K–Ba pair (neutral atoms, isolated), lowest-energy state found, classical scattering from the repulsive branch, as a function of c.m. collision energy; scalar-relativistic CCSD(T) (remark: not checked against measurements); MTCS at 100 eV: 5.28 Å²; MTCS at 300 eV: 3.04 Å²; MTCS at 1000 eV: 1.48 Å²; MTCS at 3000 eV: 0.725 Å²